Computed values

Formula & Space group & System & Functional & Remark & Result & measured \\
\hline
CaPdCuGa2 & I-4m2 & - & DFT (PBEsol) & - & elastic constant C33 108.7 GPa; elastic constant C44 16.05 GPa; Poisson's ratio (Hill average) 0.411; longitudinal speed of sound in a polycrystal 3.898 km/s; transverse speed of sound in a polycrystal 1.515 km/s; elastic Debye temperature 194.3 K & - \\
Pd2AgSe4 & Fd-3m & neutral Ag-on-Pd antisite defect, 56-atom cell & MS2 & - & density of states within about 0.4 eV of the Fermi level 0.481 states/eV per atom & - \\
V3Ga2 & P4/mbm & (100) surface, 6.5 Å film & hybrid DFT (HSE06) & - & work function 4.47 eV & - \\
GdCuGa3 & I4mm & - & PBEsol+SOC & - & density of states within about 0.2 eV of the Fermi level 0.326 states/eV per atom; largest spin moment on one atom 6.748 μB; largest orbital moment on one atom, in size 0.075 μB & - \\
orthorhombic cadmium stannate & - & Ir substituting for Cd, 1 in 8 & DFT (r2SCAN) & - & theoretical widest gap near the Fermi level 0.888 eV; theoretical gap between filled and empty levels 0.000 eV & - \\
LiNbO3-type zinc metatitanate & - & Pb substituting for Ti, 1 in 8 & DFT (PBEsol) & - & theoretical widest gap near the Fermi level 2.102 eV; theoretical gap between filled and empty levels 2.102 eV & undoped ZnTiO3 (R-3): band gap 3.1 eV \\
Y2Hf2Ir3 & R-3m & (10-11) face, 7.8 Å film & hybrid DFT (HSE06) & - & density of states within about 0.2 eV of the Fermi level 0.609 states/eV per atom & - \\
TaRu2Ge & - & slab model of the (100) surface, about 8 Å thick (on the ordered crystal's own axes) & HSE12 & - & density of states within about 0.2 eV of the Fermi level 0.521 states/eV per atom & - \\
Au6Cu5In & - & slab model of the (001) surface, about 13 Å thick ({110} on the underlying cubic axes), with Ni for the outermost Au & hybrid DFT (HSE06) & - & theoretical band gap 0.00 eV & - \\
Cu2SiTe3 & Fdd2 & (010) face, 12.5 Å film & DFT (PBEsol) & - & surface energy 0.40 J/m² & - \\
CuPbAsO4 & P-1 & (001) surface, 15.0 Å film & DFT (PBEsol) & - & electron affinity 4.82 eV & - \\
chalcopyrite CdSnP2 & I-42d & Bi substituting for P, 1 in 16 & LAK & doubtful: it includes the strain energy of another functional's geometry & substitution energy 1.14 eV & - \\
Pd7CuAs2 & I4/mmm & (100) face, 4.0 Å film & HSEsol & doubtful & work function 4.75 eV & - \\
Ga5N4As & R3m & neutral vacancy on the Ga sublattice (site 5 of 5), 30-atom cell & DFT-LDA & - & density of states within about 0.4 eV of the Fermi level 0.177 states/eV per atom & - \\
MgTi2Rh3 & P4/mmm & neutral Rh-on-Ti antisite defect, 24-atom cell & DFT (r2SCAN) & - & mean outward shift of the defect site's first shell of neighbours 0.090 Å; largest shift of a host atom 0.342 Å & - \\
ordered Zr0.5Ti0.5N & I41/amd & (001) face, 10.9 Å film & SCAN+rVV10 & - & density of states within about 0.2 eV of the Fermi level 0.409 states/eV per atom & - \\
Y3PdAg2 & P4/mmm & (110) face, 5.0 Å film & vdW-DF3-opt2 & - & density of states within about 0.2 eV of the Fermi level 0.989 states/eV per atom & - \\
HfTi3Cu2 & P4mm & (110) surface, 4.2 Å film & DFT (r2SCAN) & - & work function 4.04 eV & - \\
LaNiSi2 & R-3m & (11-20) surface, 3.9 Å film & hybrid DFT (HSE06) & - & theoretical band gap 0.00 eV & - \\
Na5CuO2Te & P4/mmm & I substituting for Te, 1 in 4 & DFT (r2SCAN) & - & lattice constant a 4.704 Å; lattice constant c 8.270 Å; mean distance from the doped site to its 12 nearest neighbours 3.377 Å; change in volume per atom -0.393 % & - \\
Zr3TiRh4 & P4/mmm & (110) surface, 8.8 Å film & DFT (r2SCAN) & - & density of states within about 0.2 eV of the Fermi level 0.773 states/eV per atom & - \\
MgPtPdGe & F-43m & (110) face, 8.8 Å film & r²SCAN+rVV10 & - & work function 4.35 eV & - \\
NbW2Mo3 & Cmmm & neutral Mo-on-W antisite defect, 36-atom cell & TM & - & density of states within about 0.4 eV of the Fermi level 0.481 states/eV per atom & - \\
La2ZrPd9 & P4/mmm & neutral interstitial La, 24-atom cell, from the pure elements & MACE-MPA-0 (machine-learned potential) & - & defect formation energy 3.77 eV & - \\